## GaAlNP (space group R3m), neutral P-on-Al antisite, 28-atom cell, from the pure elements
PBE+D4 results
remark: doubtful: it includes the strain energy of another functional's geometry
defect formation enthalpy ΔH_f: 1.75 eV

## SSe5Ti2Zr (space group P3m1), neutral interstitial Se, 36-atom supercell, referenced to the pure elements
LDA results
remark: doubtful: it includes the strain energy of another functional's geometry
defect formation enthalpy ΔH_f: 1.84 eV

## marcasite-type NiSb2, neutral interstitial Sb, 24-atom cell, Ni-rich growth conditions
SevenNet-0 (machine-learned potential) results
defect formation enthalpy ΔH_f: 1.48 eV

## AsGaMo (space group Fmm2), neutral Mo-on-As antisite defect, referenced to the elemental phases, 27 atoms per supercell, biaxial ε_∥ = +0.8% in (110)
rev-vdW-DF2 results
remark: doubtful: it includes the strain energy of another functional's geometry
defect formation enthalpy ΔH_f: 2.13 eV

## Sb2Te3 (space group R-3m), neutral Sb vacancy, (0001) biaxial strain ε = -1%, 35-atom cell, Sb-rich limit
revPBE+D3(BJ) results
remark: doubtful: it includes the strain energy of another functional's geometry
defect formation enthalpy ΔH_f: 1.43 eV

## ordered Si0.5Sn0.5 (space group P3m1), neutral Sn vacancy (site 1 of 3), 24-atom cell, Si-rich growth conditions
PBE results
remark: doubtful: it includes the strain energy of another functional's geometry
defect formation enthalpy ΔH_f: 1.80 eV

## Pb3Se4Sn2Te (space group I4mm), neutral Pb vacancy (next to 5 Se and 1 Te), 30-atom supercell, referenced to the pure elements
SevenNet-l3i5 (machine-learned potential) results
defect formation enthalpy ΔH_f: 1.12 eV

## MnS (space group R-3m), neutral S vacancy, 28-atom cell, Mn-rich growth conditions
PET-OMat-S (machine-learned potential) results
remark: doubtful
defect formation enthalpy ΔH_f: 1.61 eV

## AlFe2Mn (space group Immm), neutral Al vacancy, biaxial ε_∥ = +0.75% in (100) ({110} in cubic indices), 32 atoms/cell, μ_i from the pure elements
PBEsol results
defect formation enthalpy ΔH_f: 4.23 eV

## ordered InP0.25As0.75 (space group Pmm2), neutral interstitial F, 32-atom supercell, referenced to the pure elements
PET-MAD-S 1.6 (machine-learned potential) results
defect formation enthalpy ΔH_f: -2.50 eV

## magnesite (CMgO3) (space group R-3c), neutral O vacancy, 40-atom supercell, referenced to the pure elements
r²SCAN results
defect formation enthalpy ΔH_f: 5.30 eV

## AgP2 (space group P21/c), neutral interstitial P, 24-atom cell, P-rich growth conditions
PBE results
defect formation enthalpy ΔH_f: 2.46 eV

## ScInN2 (space group Pmmn), neutral N vacancy (next to 4 In and 2 Sc), 32-atom cell, from the pure elements
r²SCAN results
defect formation enthalpy ΔH_f: 2.87 eV

## ordered Ge0.25Si0.75 (space group Pm), neutral Si vacancy (site 3 of 9), 24-atom cell, Si-rich growth conditions
rVV10 results
remark: doubtful: it includes the strain energy of another functional's geometry
defect formation enthalpy ΔH_f: 2.40 eV

## ordered Hf0.8Ti0.2S2 (space group P-1), neutral interstitial H, 30-atom supercell, referenced to the pure elements
optB88-vdW results
remark: doubtful: it includes the strain energy of another functional's geometry
defect formation enthalpy ΔH_f: 0.45 eV

## SnPb3Te4 (space group Pm-3m), neutral Pb vacancy, 32-atom cell, from the pure elements
PBEsol results
defect formation enthalpy ΔH_f: 1.84 eV

## CNZr2 (space group Pmmm), neutral Zr vacancy (next to 2 C and 4 N), biaxial ε_∥ = +3% in (100) ({110} in cubic indices), 32 atoms/cell, μ_i from the pure elements
r²SCAN+SOC results
remark: doubtful: it includes the strain energy of another functional's geometry
defect formation enthalpy ΔH_f: 4.85 eV

## Nb6InSn (space group Pm-3), neutral Sn-on-In antisite, 32-atom cell, from the pure elements
PBEsol results
defect formation enthalpy ΔH_f: -0.80 eV

## Cr3Si (space group Pm-3n), neutral Cr-on-Si antisite defect, 32-atom cell, Si-rich growth conditions
LAK results
remark: doubtful: it includes the strain energy of another functional's geometry
defect formation enthalpy ΔH_f: 2.65 eV

## In6PAs5 (space group P3m1), neutral As vacancy (site 2 of 5), 36-atom cell, from the pure elements
r²SCAN+D3(BJ)-ATM results
remark: doubtful: it includes the strain energy of another functional's geometry
defect formation enthalpy ΔH_f: 3.04 eV

## ScInAl2N4 (space group P3m1), neutral Sc vacancy, 32-atom cell, from the pure elements
SCAN results
remark: doubtful: it includes the strain energy of another functional's geometry
defect formation enthalpy ΔH_f: 9.52 eV

## CNNbTa (space group P3m1), neutral N-on-C antisite defect, 36-atom supercell, referenced to the pure elements
PBEsol results
defect formation enthalpy ΔH_f: -2.28 eV

## Cd4Hg2SSe5 (space group Cm), neutral interstitial S, 36-atom supercell, referenced to the pure elements
PET-MAD-S 1.6+D3(BJ) (machine-learned potential) results
defect formation enthalpy ΔH_f: 1.14 eV

## Sc3AlN4 (space group Cmmm), neutral Al vacancy, 32-atom cell, from the pure elements
SevenNet-0 (machine-learned potential) results
defect formation enthalpy ΔH_f: 6.25 eV

## AgAl9CuIr (space group P4mm), neutral Ir-on-Al antisite defect (next to 4 Ag and 8 Al), 24-atom supercell, referenced to the pure elements
PET-OMAD-S (machine-learned potential) results
defect formation enthalpy ΔH_f: -1.84 eV

## rock-salt InN (space group Fm-3m), neutral interstitial In, 32-atom cell, In-rich growth conditions
PBEsol results
remark: doubtful
defect formation enthalpy ΔH_f: 8.14 eV

## ordered GaTe0.5Se0.5 (space group P3m1), neutral Te vacancy (site 2 of 2), 32-atom supercell, referenced to the pure elements
SCAN results
remark: doubtful: it includes the strain energy of another functional's geometry
defect formation enthalpy ΔH_f: 2.45 eV

## MgGeN2 (space group R-3m), neutral Mg vacancy, 28-atom cell, from the pure elements
PBE results
remark: doubtful: it includes the strain energy of another functional's geometry
defect formation enthalpy ΔH_f: 4.89 eV

## O3-type CrNaS2, neutral Cr vacancy, 28-atom supercell, referenced to the pure elements
PET-OMat-S (machine-learned potential) results
defect formation enthalpy ΔH_f: 3.78 eV

## rock-salt NbC (space group Fm-3m), neutral C vacancy, 54-atom cell, C-rich
MACE-MPA-0 (machine-learned potential) results
defect formation enthalpy ΔH_f: -0.16 eV

## AlInN3Sc (space group P3m1), neutral Al-on-In antisite defect, 24-atom supercell, referenced to the pure elements
PBE results
defect formation enthalpy ΔH_f: -2.53 eV

## FeLiP (space group P4/nmm), neutral P vacancy, 24-atom supercell, referenced to the pure elements
LDA results
defect formation enthalpy ΔH_f: 4.68 eV